Calculated properties

1. Fe3Co (space group P4/mmm): r²SCAN modulus of rigidity (G) 106 GPa, Young's modulus 270 GPa, Poisson's ratio 0.27, ρ 8.21 g/cm3, bulk modulus B 198 GPa, AU 0.39
2. Fe5Sn (space group P-3m1): r²SCAN saturation magnetization 1.93 T, spin polarisation at the Fermi level -36 %
3. Ca₂MnV₂O₈·2H₂O (space group #2): r2SCAN+U shifted to the HSE06 gap n (λ = 589 nm, E at 14° to c) 1.93, refractive index at 589 nm for light polarized at 35° to b 1.95, 589 nm refractive index along an indicatrix axis inclined at 14° to a 2.00
4. ThPd₂Ge₂ (space group #139): r²SCAN Th 6d contribution to N(EF) in states per eV per Th atom 0.54, Th 5f contribution to N(EF) in states per eV per Th atom 0.27, Pd 4d contribution to N(EF) in states per eV per Pd atom 0.25, Ge 4s contribution to N(EF) in states per eV per Ge atom 0.043, Ge 4p contribution to N(EF) in states per eV per Ge atom 0.28
5. UIr₂Si₂ (space group #139): r²SCAN number of electrons in occupied 3p states per Si atom 2.7, centre of gravity of the occupied Si 3p states with respect to the Fermi energy -4.74 eV
6. Ba₈AgAu₂N (space group #65): r²SCAN main component Vzz of the EFG tensor at Ag 2.99 ×10²¹ V/m², electric field gradient asymmetry η at the silver nucleus 0.39, main component Vzz of the EFG tensor at N 0.60 ×10²¹ V/m², electric field gradient asymmetry η at the nitrogen nucleus 0.78, magnitude of e²qQ/h at the N site 0.298 MHz, highest N NQR frequency 0.281 MHz
7. La₂Mn₂Se₅ (space group #46): r2SCAN+rVV10 shifted to the HSE06 gap calculated energy difference ΔE (absorption onset minus band gap) 0.51 eV, direct absorption onset at α = 10 μm⁻¹ 2.80 eV, absorption coefficient at 589 nm from direct transitions 3.2 per μm, ideal solar conversion efficiency of a 0.5 micron thick PV cell without phonon-assisted absorption 16.9 %
8. Sr₂Rh₅Cu₁₂ (space group #166): r²SCAN total magnetic moment per atom 0.0 Bohr magnetons per atom
9. LiCaUBr₆ (space group #163): r2SCAN+U formation energy from the elements -1.9 eV atom⁻¹
10. Sc₄Ag (space group #139): r²SCAN worst-axis ρ0λ 24.7 ×10⁻¹⁶ Ω m², transport spin polarisation -14 %
11. K₄ZnAs₂ (space group #166): r2SCAN+rVV10 conduction-band effective mass 0.27 m_e
12. La₂MgNiO₆ (space group #148): r2SCAN + spin-orbit coupling SOC-corrected r2SCAN band gap 1.64 eV
13. CaNi4As3 (space group P4/mmm): r²SCAN formation energy from the elements -0.5 eV atom⁻¹
14. KLiZrSe₃ (space group #11): r2SCAN+rVV10 shifted to the HSE06 gap calculated energy difference ΔE (absorption onset minus band gap) 0.23 eV, direct absorption onset at α = 10 μm⁻¹ 2.20 eV
15. LaCeO2Cl2 (space group P4mm): r2SCAN+U effective hole mass parallel to the ab plane 22 m_e
16. Ti₅Re₄Ga (space group #123): r²SCAN real dielectric function ε1(633 nm) 8.9, dielectric loss factor ε″ at 633 nm wavelength 23
17. BaNpO4(OH)·H2O (space group P-1): r²SCAN K/G 2.27, speed of sound (longitudinal) 3.76 km s⁻¹, sound velocity vT (shear mode) 1.98 km s⁻¹, average sound velocity 2.21 km s⁻¹, θ_Debye 279 K, glass limit of κ_lat 0.77 W m-1 K-1
18. CuAuAl (space group Ama2): r²SCAN spectral extent of optical hyperbolicity 0.00 eV, average interband ε₂ between 800 and 2500 nm 20
19. Mg₂Pd₃Si (space group #65): r²SCAN worst-axis ρ0λ 12.0 ×10⁻¹⁶ Ω m²
20. Zr₃TiZn₄ (space group #123): r²SCAN volume scaling exponent of the magnetic moment 15.8, bulk modulus B 113 GPa
21. NpIrAl₄Si₂ (space group #123): r²SCAN calculated band gap including spin-orbit coupling 0.00 eV
22. FePd₉Bi₂ (space group #123): r²SCAN saturation magnetization 0.26 T, spin polarisation at the Fermi level -62 %
23. BaSrSn (space group #62): r²SCAN effective hole mass parallel to b 0.11 m_e, hole effective mass along a 0.99 m_e, hole effective mass along c 1.7 m_e
24. MoNiPt₁₄ (space group #123): r²SCAN DOS at EF with SOC 1.09 per eV per atom